DFT results

Calculations on the reaction MoO2Cl2 → MoO2Cl2* (between the inhibitors) at a full inhibitor layer of butanethiol (bound by BuSH → C4H9S* + ½ H2; 5.9 per nm²), less one molecule per cell, on pristine Mo(110) (in-plane cell area 1.54 nm², pressure of the gas 10 Pa) with transition-state theory on r2SCAN+rVV10 (remark: not checked against measurements; from a constrained structure, not a true saddle; the adsorbed precursor is ionized, so this holds only at about one per cell; the top may be a constrained point on the way into the layer; with estimated vibrations) yield a common logarithm of the net per-site reaction rate in s⁻¹ at 250 °C, competition from other reactions ignored of 3.9, a common logarithm of the net per-site reaction rate in s⁻¹ at 400 °C, competition from other reactions ignored of 3.1 and a common logarithm of the net per-site reaction rate in s⁻¹ at 550 °C, competition from other reactions ignored of 2.6.
With transition-state theory on optB88-vdW//r2SCAN+rVV10, we obtain for the reaction RuO4 → RuO3* + O* at a full inhibitor layer of 1-hexyne (bound by BuCCH → C6H9* + ½ H2; 6.3 per nm²) on pristine Ru(0001) (in-plane cell area 1.57 nm², pressure of the gas 10 Pa) (remark: not checked against measurements; a higher saddle may lie on the way; from a constrained structure, not a true saddle; its electronic state is in doubt; other bonds change too; the adsorbed precursor is ionized, so this holds only at about one per cell; the top may be a constrained point on the way into the layer; the top of the way in, as none of the reaction's own was located; with estimated vibrations) a common logarithm of the net per-site reaction rate in s⁻¹ at 150 °C, competition from other reactions ignored of -24.5, a common logarithm of the net per-site reaction rate in s⁻¹ at 250 °C, competition from other reactions ignored of -19.7 and a common logarithm of the net per-site reaction rate in s⁻¹ at 350 °C, competition from other reactions ignored of -16.4.